Simulation summary

r2SCAN meta-GGA run on Ir (space group Fm-3m), cleavage through a sheet of Te on Ir sites in the (111) plane, 3.91 Te per nm² or 1 per 4 primitive cells of the plane, neutral cell, cut between atomic planes 2.22 Å apart, with Te in the crystal before cleaving finished: Bader charge of Te = 0.86 e, shortest Te-Ir distance = 2.718 Å, expansion normal to the sheet = 0.16 Å